Compound & Space group & System & Functional & Remark & Surface formation energy [J m⁻²] \\
\hline
Ag1 Ga1 S3 Zn1 & No. 8 & (112) facet & r2SCAN+rVV10 & - & 0.63 \\
Ag2 Sb1 Se3 & No. 12 & (021) facet & r2SCAN+rVV10 & - & 0.18 \\
HfOS (hafnium oxysulfide) & No. 198 & (221) facet & r2SCAN meta-GGA & - & 1.01 \\
wurtz-kesterite copper zinc silicon sulfide & - & (011) facet & r2SCAN meta-GGA & - & 0.40 \\
Ga2 Y1 & No. 191 & (11$\bar{2}$0) facet & r2SCAN meta-GGA & - & 1.40 \\
Ag2 Mg1 Si1 Te4 & No. 121 & (102) facet & r2SCAN+rVV10 & - & 0.42 \\
As2 Cu1 Y1 & No. 129 & (102) facet & r2SCAN meta-GGA & - & 0.90 \\
PbAl2O4 & Ama2 & (011) surface & r2SCAN meta-GGA & - & 1.22 \\
Al3 Ni4 Ta1 & No. 166 & (01$\bar{1}$5) facet, nonmagnetic calculation & r2SCAN meta-GGA & - & 2.05 \\
Cr3Si-type V$_3$As & - & (111) facet & r2SCAN meta-GGA & - & 2.46 \\
Y2Tc2C3 & C2/m & (31-1) surface & r2SCAN meta-GGA & - & 1.43 \\
SrMgGe & Pnma & (100) surface & r2SCAN meta-GGA & - & 0.80 \\
Ca$_3$Al$_2$O$_6$ (tricalcium aluminate) & No. 148 & (10$\bar{1}$1) facet & r2SCAN meta-GGA & perhaps lowered by a distortion & 1.19 \\
orthorhombic perovskite calcium zirconate & - & (121) facet & r2SCAN meta-GGA & - & 1.37 \\
In1 N1 Y3 & No. 221 & (110) facet & r2SCAN meta-GGA & - & 1.46 \\
Ag1 Li3 Mg8 & No. 12 & (001) facet & r2SCAN meta-GGA & - & 0.80 \\